Calculated properties

compound  space group  method  remark  result  lab value
BiRhDy  Pnma  DFT (r2SCAN)  -  crystal density 11.77 g/cc; decomposition energy (negative if stable) 26 meV per atom; N(E_F) 0.47 per eV per atom  -
TlPdSr2  Fm-3m  DFT (r2SCAN)  -  ΔE_f -0.4 eV per atom  -
NbSe2Cl2  C2/m  an optimally tuned hybrid with spin-orbit coupling  -  computed energy gap 1.5 eV  -
cubic TaNaO3  Pm-3m  DFT (r2SCAN)  -  crystal density 6.82 g/cc; decomposition energy (negative if stable) 24 meV per atom; cohesive energy per atom 6.39 eV per atom  TaNaO3 (Pnma): density = 7.127 g/cm³ (single crystal)
LiMg2In  Fm-3m  DFT (r2SCAN)  -  ΔE_f -0.2 eV per atom  -
CsTeO2F  Cm  hybrid DFT (HSE06)  -  computed energy gap 3.4 eV  -
PON  Pnma  hybrid DFT (HSE06)  without LO-TO splitting  highest-frequency Γ mode without LO–TO splitting 1584 cm^-1  -
P-WCu2S4  -  r2SCAN+D4  -  ΔE_f -0.5 eV per atom  -
RuSrBH  P4/nmm  DFT-PBEsol  -  relative temperature coefficient of the electron-phonon resistivity, d(ln ρ)/dT, at 300 K 0.39 % per K  -
bixbyite In2O3  Ia-3  DFT (r2SCAN)  -  computed direct band gap 1.66 eV  band gap = 2.7 eV
PdFeLa2O6  C2/m  DFT (r2SCAN)  -  average volume per atom 13 Å3/atom  -
UTm2SrO7  Cmcm  DFT (r2SCAN)  -  ΔE_f -3.6 eV per atom  -